Simulation summary

monoclinic Al4Te3Se3 (Cm), at the lattice parameters of Al4Te3S3 by DFT (PBEsol) -> theoretical band gap 1.8 eV